Computed values

amorphous InGaZnO4 (cooled at 270 K/ps), In atom (bonded to 6 O; 2.59 Å from the defect) at an O vacancy holding two H (charge +2; as one H on metal and a hydroxyl; the missing O was bonded to 2 In and 2 Zn; nearest metals Zn at 1.7 Å, Zn at 1.9 Å, In at 2.9 Å, In at 3.4 Å and Ga at 3.5 Å); r2SCAN meta-GGA (remark: such values missed their lab check, which had only other elements; a learned potential made the glass; includes a lasting rearrangement of the glass); quadrupole coupling C_Q of ¹¹⁵In: -110 MHz; field-gradient asymmetry η: 0.67